LaTe2 in P4/nmm; r2SCAN+rVV10; interband ε2 (3 eV) 8.8; interband ε2 (5 eV) 11
Ti3TaGa2N2 in P3m1; r2SCAN; unscreened plasma energy of free electrons 3.67 eV; least unscreened plasma energy over polarisations 2.48 eV; lowest plasmon 16.14 eV; sunlight absorbed by an opaque piece 45 %; daylight through a 10 nm film 19 %; width of hyperbolic range 0.00 eV